Mg3ZnO4 (R-3m), +1% uniaxial strain along [0001], other dimensions held
functional: PBE
remark: doubtful
axial stress under uniaxial loading (tensile positive): 3.519 GPa

Ni$_9$Ga$_3$C (P4/mmm, #123), biaxial ε$_∥$ = +1.5%, (001) plane
functional: PBE
strain perpendicular to the (001) plane: -2.006 %